Computed values

Formula  Functional  V-F bond distance to the departing ligand in the reactant complex [Å]  Total Wiberg-Mayer bond index to the leaving ligand  Relaxed force constant of the bond that breaks [N/m]  Bader charge of the leaving ligand in the reactant [e]  Unrelaxed electronic dissociation energy [kJ mol⁻¹]
the gas-phase reaction VF3 → VF2 + F  PBE0-D3(BJ)  1.749  0.79  367  -0.66  521